{"compound": "cubic Mn3CrRu4", "space_group": "Im-3m, no. 229", "method": "GGA-PBEsol", "elastic constant C44 [GPa]": 160.5, "largest spin moment on one atom [μB]": 2.977, "Poisson's ratio (Hill average)": 0.312, "longitudinal speed of sound in a polycrystal [km/s]": 6.265, "transverse speed of sound in a polycrystal [km/s]": 3.276, "elastic Debye temperature [K]": 466.8}
{"compound": "orthorhombic KNa2CaH5", "space_group": "Immm, no. 71", "method": "r²SCAN+D4", "remark": "without LO-TO splitting", "top optical phonon [cm-1]": 1473}